Simulation summary

Formula  System  Method  Remark  Result
amorphous SiO2 with 4.1 OH per nm²  reaction O-H* + Hf(NMe2)4 → O-Hf(NMe2)3* + HNMe2 (Hf(NMe2)4 = tetrakis(dimethylamido)hafnium) at a full inhibitor layer of pivalic acid (bound by tBuCOOH + OH* → C5H9O2* + H2O; 2.8 per nm²), less one molecule per cell,, 1.45 nm² cell, gas at 10 Pa  transition-state theory on r²SCAN+rVV10  not checked against measurements; one patch of a glass that a learned potential made; the slab has a lower form; with estimated vibrations  E_a for desorption of the gaseous product (Arrhenius, 250 °C) 0.64 eV; log10(A_des / s⁻¹) for the gaseous product at 250 °C 16.8; log10 of the first-order rate constant for desorption of the gaseous product in s⁻¹ at 250 °C 10.6
β-phase Si3N4(0001) covered by 6.0 OH and 6.0 NH per nm²  reaction O-H* + Ru(EtCp)2 → O-Ru(EtCp)* + EtCpH (Ru(EtCp)2 = bis(ethylcyclopentadienyl)ruthenium) at a full inhibitor layer of (dimethylamino)trimethylsilane (bound by SiMe3(NMe2) + H* → SiC3H9* + C2H7N; 2.0 per nm²), less one molecule per cell,, cell footprint 1.50 nm², gas pressure set to 10 Pa  transition-state theory on HSE06-D3(BJ)//r²SCAN+rVV10  not checked against measurements; the slab has a lower form; with estimated vibrations  E_a for desorption of the gaseous product (Arrhenius, 250 °C) 1.40 eV; log10 of the first-order rate constant for desorption of the gaseous product in s⁻¹ at 250 °C 6.2
amorphous HfO2 with 6.7 OH per nm²  reaction [C4H10O3P]* + Ru(tmm)(CO)3 → [C4H10O3P]Ru(tmm)(CO)2* + CO (Ru(tmm)(CO)3 = tricarbonyl(trimethylenemethane)ruthenium) at a full inhibitor layer of butylphosphonic acid (bound by BuPO3H2 + OH* → PC4H10O3* + H2O; 3.3 per nm²), less one molecule per cell,, 1.19 nm² cell, gas at 10 Pa  transition-state theory on optB88-vdW//r²SCAN+rVV10  not checked against measurements; one patch of a glass that a learned potential made; the separated products may be too high; with estimated vibrations  E_a for desorption of the gaseous product (Arrhenius, 250 °C) 0.16 eV; log10 of the first-order rate constant for desorption of the gaseous product in s⁻¹ at 250 °C 12.4